Computed values

Zr4Zn3AgIn4 in Imm2 by HSE06 -> calculated E_gap 0.00 eV
In3SbS2 in Immm, No. 71, pressure: 0.5 GPa by HSE06 -> calculated E_gap 0.00 eV
ZrCo3B in Pm-3m, No. 221 by HISS -> calculated E_gap 0.00 eV
Li2SrTiO4 in I-42m, No. 121, using the Li2BaTiO4 cell parameters by sX-LDA -> calculated E_gap 6.12 eV
SnGe5Se5Te in P3m1 by r²SCAN+SOC -> calculated E_gap 0.27 eV
ordered Cd0.5Hg0.5S in R3m, No. 160 by HSE06 -> calculated E_gap 1.04 eV
CaMgTl2Br5Cl in P1, No. 1 by DSH -> calculated E_gap 5.74 eV
Cd3SSe2 in I-4m2 by HSE06 -> calculated E_gap 1.63 eV
K2BeGeCl6 in R3, No. 146 by AM05 -> calculated E_gap 4.32 eV
NbNiCu2 in P4mm by LDA -> calculated E_gap 0.00 eV
beta-TaNO by r²SCAN+D3(BJ)-ATM+SOC -> calculated E_gap 2.33 eV [measured: band gap 2.4 eV (powder, metal-loaded photocatalyst)]
B5P3Sb2 in R3m, No. 160, ε_biax = +1% in the (0001) plane by HSE06 -> calculated E_gap 0.78 eV
Ba2InAuAs2 in P-6m2, No. 187 by HSE06 -> calculated E_gap 0.00 eV
MgRh2NiC in P4/mmm, -2.4% biaxial strain in the (110) plane, other dimensions held by HISS -> calculated E_gap 0.00 eV
ZnIn2PbCl6 in R3, No. 146 by WC -> calculated E_gap 2.39 eV
ordered MgSi0.5Ge0.5P2 in I-4, No. 82 by HSE06 -> calculated E_gap 2.12 eV